## In-doped diamond (Fd-3m) with [In] = 5.5×10²¹ cm⁻³ (3.12 at.% on C sites), neutral dopants in a periodic supercell, undoped r2SCAN lattice parameters, without SOC
HSE06 on r²SCAN geometries results
remark: not checked against measurements; its carriers are neither clearly free nor bound
shift of the conduction band edge on doping (aligned at the host's cores): 0.189 eV
spectral weight kept by the conduction band edge: 77 %
share of the conduction band edge on In: 6.7 %

## 3C-SiC (F-43m) with Cd on 1.56% of the Si sites (7.6×10²⁰ cm⁻³), periodic array of neutral dopants, at the undoped r2SCAN lattice, no spin-orbit coupling
r2SCAN results
remark: not checked against measurements
shift of the conduction band edge on doping (aligned at the host's cores): 0.087 eV
spectral weight kept by the conduction band edge: 95 %
share of the conduction band edge on Cd: 1.8 %
spin splitting of the conduction band edge (minority minus majority): 0.011 eV

## 2H-MoTe₂ (P63/mmc) with 6.25% of the Te atoms replaced by As (1.6×10²¹ cm⁻³), neutral dopants periodically arranged in the layered bulk, cell fixed to the undoped r2SCAN+rVV10 one, spin-orbit interaction omitted
LAK on r²SCAN+rVV10 geometries results
remark: not checked against measurements; its carriers are neither clearly free nor bound
shift of the conduction band edge on doping (aligned at the host's cores): 0.076 eV
spectral weight kept by the conduction band edge: 93 %
share of the conduction band edge on As: 0.5 %

## 2H-stacked MoTe₂ (P63/mmc) in which nitrogen substitutes for 2.08% of the tellurium atoms (impurity density 5.4×10²⁰ cm⁻³), neutral dopants periodically arranged in the layered bulk, cell fixed to the undoped r2SCAN+rVV10 one, spin-orbit interaction omitted
LAK on r²SCAN+rVV10 geometries results
remark: not checked against measurements; its carriers are neither clearly free nor bound
shift of the conduction band edge on doping (aligned at the host's cores): 0.066 eV
spectral weight kept by the conduction band edge: 85 %
share of the conduction band edge on N: 0.1 %
spin splitting of the conduction band edge (minority minus majority): 0.032 eV

## rhombohedral InGaZnO₄ (R3m) with P substituting for 11.1% of the Zn (1.4×10²¹ dopants per cm³), Ga/Zn layer-ordered crystal, periodic neutral dopants on Cs sites, pristine r2SCAN cell, no SOC
TASK on r²SCAN geometries results
remark: not checked against measurements; the host is distorted throughout the cell; another form is close in energy, and other methods may prefer it
shift of the conduction band edge on doping (aligned at the host's cores): 0.155 eV
spectral weight kept by the conduction band edge: 76 %
share of the conduction band edge on P: 6.5 %

## Sb-substituted ZnSe (F-43m, Se-site dopant fraction 6.25%, dopant concentration 1.4×10²¹ cm⁻³), neutral dopants in a periodic supercell, undoped r2SCAN lattice parameters, without SOC
LAK on r²SCAN geometries results
remark: not checked against measurements; its carriers are neither clearly free nor bound
shift of the conduction band edge on doping (aligned at the host's cores): 0.194 eV
spectral weight kept by the conduction band edge: 94 %
share of the conduction band edge on Sb: 2.7 %
spin splitting of the conduction band edge (minority minus majority): 0.014 eV

## Si₃Ge in the P-4m2 structure with 1.04% substitution of Si by Tl (3.8×10²⁰ cm⁻³), ordered alloy host, neutral dopants in a periodic supercell, site with 2 Si and 2 Ge neighbors, lattice fixed at undoped r2SCAN values, C2v site, without spin-orbit coupling
LAK on r²SCAN geometries results
remark: not checked against measurements; another form is close in energy, and other methods may prefer it; its carriers are neither clearly free nor bound
shift of the conduction band edge on doping (aligned at the host's cores): 0.021 eV
spectral weight kept by the conduction band edge: 98 %
share of the conduction band edge on Tl: 0.4 %